{"compound": "adsorbed TaCl₅ on amorphous SiO₂ at an OH coverage of 4.1 groups per nm²", "system": "0.69 intact molecules per nm²", "method": "r2SCAN+rVV10", "remark": "one small patch, and a learned potential made the glass; the surface is metastable, as it has a lower form", "distortion energy of the surface on adsorption [eV]": 0.24, "adsorbate deformation energy [eV]": 0.49, "interaction energy between the distorted adsorbate and distorted surface [eV]": -1.95, "nonlocal dispersion component of E_ads [eV]": -0.33, "change in zero-point energy upon adsorption [eV]": 0.02, "highest adsorbate harmonic frequency [1/cm]": 404}